First-principles data

GLLB-SC run on MgCd₂S₃ (space group I4̄m2, tetragonal), [001] axis strained by +1.5%, remaining dimensions unchanged finished: calculated lowest direct band-gap energy E_dir = 3.202 eV
LDA run on Na₃TeF (space group Pm3̄m, cubic), +3.6% uniaxial deformation along [111] finished: calculated lowest direct band-gap energy E_dir = 2.450 eV
CAM-B3LYP+SOC run on HfThBr₈ (space group I4̄m2, tetragonal), with the lattice vectors of HfThCl₈ finished: calculated lowest direct band-gap energy E_dir = 6.422 eV
HSE06 run on Al4PAs3 (space group Pm) finished: calculated lowest direct band-gap energy E_dir = 2.414 eV